Computed values

TM run on K2TiWN4 (space group I-4), neutral N vacancy, 40-atom cell, from the pure elements (remark: doubtful: it includes the strain energy of another functional's geometry) finished: formation energy = 2.85 eV
r2SCAN run on Ti5GaSb2 (space group I4/mcm), neutral Ga vacancy, 32-atom cell finished: density of states within about 0.4 eV of the Fermi level = 0.921 states/eV per atom
vdW-DF3-opt2 run on RhIr3Cr12 (space group No. 202) (remark: doubtful: it includes the strain energy of another functional's geometry) finished: energy of mixing from Cr3Ir and Cr3Rh in the Pm-3n structure = -0.548 meV/atom
r2SCAN+SOC run on AlTa (space group No. 141), (110) facet, 11.1 Å slab (remark: doubtful: it includes the strain energy of another functional's geometry) finished: surface energy = 2.43 J/m²